Calculated properties

r2SCAN+rVV10 run on film of cubic TiN(100) on fcc Cu(100), fit 4 finished: work of separation = 1.74 J/m^2, minimum interfacial distance = 2.11 Å, work function of TiN minus that of Cu = -1.73 eV
r2SCAN+rVV10 run on film of fcc Au(110) on fergusonite PrNbO4(010), fit 3 (remark: this method failed a lab check: work of separation) finished: work of separation = 0.707 J/m^2